Simulation summary

SCAN predicts that O substituting for N (ON) in Ca2BaNSb in P4/mmm (25% O) (remark: doubtful) has a net spin moment of the cell of 0.481 μB and a largest spin moment on one atom of 0.044 μB.

DFT (r2SCAN) gives O substituting for P (OP) (site 1 of 3) in Al5GaP3As3 in P3m1 (1 in 9) a lattice constant a of 3.914 Å, a lattice constant c of 19.06 Å, a mean distance from the doped site to its 4 nearest neighbours of 2.244 Å and a change in volume per atom of -2.040 %.

DFT-PBEsol gives the (110) ZnRu2Si surface in P4/mmm (4.1 Å film) a mean distance to the nearest neighbour of 2.489 Å, a distance between the film's outermost nuclei of 2.217 Å and a shortest distance between two atoms of 2.444 Å.

RPBE predicts that the (010) LiBC5 surface in Amm2 (7.6 Å film) has a calculated smallest direct gap of 1.611 eV.

DFT (r2SCAN) predicts that the (001) surface of HfTiO4 in P2/c (10.2 Å film) (remark: doubtful: it includes the strain energy of another functional's geometry) has a surface energy of 1.3 J/m².

DFT-PBEsol gives a neutral O-site vacancy (VO) (next to 1 Al and 2 Ga) in ordered In0.5Ga0.5AlO3 in Cm (30-atom cell, from the pure elements) a formation energy of 4.3 eV.

BLYP gives L12 InAg3 (remark: doubtful: it includes the strain energy of another functional's geometry) a formation energy of 0.1 eV per atom.

MACE-MPA-0 (machine-learned potential) predicts that a neutral Ba-site vacancy (VBa) in SrBa2P2O8 in R-3m (26-atom cell, from the pure elements) has a formation energy of 8.1 eV.

PET-OMat-S (machine-learned potential) predicts that ordered Hf0.5Zr0.5N in P2/m has a volume of 12 Å³ per atom.

PET-MAD-S 1.6+D3(BJ) (machine-learned potential) predicts that BiInSb2Se2Te4 in Pm has a bulk modulus of 30 GPa.

PET-OMAD-S (machine-learned potential) gives a two-dimensional crystal of PtSnSe3S a formation energy of -0.4 eV per atom.

WC predicts that the (110) ReHfS2Te2 surface in Imm2 (15.8 Å film) has a work function of 4.7 eV.

SCAN gives ordered W0.5Mo0.5O3 in Pm (remark: doubtful: it includes the strain energy of another functional's geometry) a formation energy of -2.1 eV per atom.

DFT-PBE predicts that the (100) MnNbGe4 surface in C2/m (12.6 Å film) has a work function of 4.5 eV.

DFT (r2SCAN) gives InAg in P-6m2 a density of states within about 0.2 eV of the Fermi level of 0.290 states/eV per atom and a mean Fermi velocity of 11.60 10⁵ m/s.

DFT-PBEsol predicts that a sheet of BaSnPCl has a lattice constant a of 4.218 Å, a mean distance to the nearest neighbour of 2.869 Å, a height between the outermost atoms of 5.083 Å and a mean distance from Sn to its 3 nearest neighbours of 2.764 Å.

hybrid DFT (HSE06) predicts that In3Sc4YN8 in Pm has a calculated band gap of 2.3 eV.

DFT-PBEsol predicts that Na2S (sodium sulphide) in Fm-3m has a calculated smallest direct gap of 2.607 eV.

MACE-MPA-0 (machine-learned potential) predicts that the (110) ordered Zr0.5Ti0.5O2 surface in Pmc21 (10.7 Å film) (remark: doubtful) has a surface energy of 0.5 J/m².

DFT-PBEsol predicts that Zn substituting for Al (Zn_Al) (4-fold site) in VAlC2 in P3m1 (under +2% of biaxial strain in the (0001) plane (on the ordered crystal's own axes), 25% Zn) has a density of states within about 0.4 eV of the Fermi level of 0.375 states/eV per atom.

DFT (LDA) gives Zn substituting for Cu (ZnCu) in Ti2CuS4 in I41/amd (1 in 4) (remark: doubtful) a density of states within about 0.4 eV of the Fermi level of 0.528 states/eV per atom.

PW91 gives the (0001) D019 GaFe3 surface (8.2 Å film) (remark: doubtful: it includes the strain energy of another functional's geometry) a surface energy of 1.7 J/m².

DFT-PBE gives a two-dimensional crystal of α-germanium selenide (3 layers) (remark: doubtful) a hole mass (harmonic mean over directions) of 0.239 m_e.

DFT (LDA) predicts that a two-dimensional crystal of ordered W0.5Mo0.5S2 in Cm (2 layers) (remark: doubtful) has an ionization energy of 5.6 eV.